[r2SCAN] wurtzite AlN [P63mc], O on N's site next to Ti on Al's site, in its lowest form at each charge (remark: not checked against measurements): P_min (q = 0), lowest principal value of the elastic dipole tensor Pij (P > 0 for expansion) = 1.9 eV, intermediate principal elastic dipole component, charge 0 (sign convention: positive = expansive) = 8.1 eV, maximum eigenvalue of the elastic dipole tensor Pij for q = 0 (positive = expansive) = 11.4 eV
[DD-r2SCAN] alpha-Al2O3, N–C defect pair (N(O)–C(O)), energetically preferred configuration in each charge state (remark: the spin is unsure; the supercell may bias an open shell's anisotropy; not checked against measurements): min eig(Pij), elastic dipole tensor, q = +1, EF − E_VBM = 0 (positive for expansion) = 3.3 eV, intermediate principal value of the elastic dipole tensor (positive = expansive) for charge state +1, Fermi level at the VBM = 13.5 eV, elastic dipole tensor, max. principal value (q = +1, EF at VBM, > 0 for expansion) = 19.1 eV